DFT results

According to PET-OMat-S (machine-learned potential), CrRu5Si4 (P4/mmm) (remark: not the ground state) has an elastic constant C44 of 97.50 GPa, a Poisson's ratio (Hill average) of 0.289, a longitudinal speed of sound in a polycrystal of 6.704 km/s, a transverse speed of sound in a polycrystal of 3.653 km/s and an elastic Debye temperature of 519.6 K.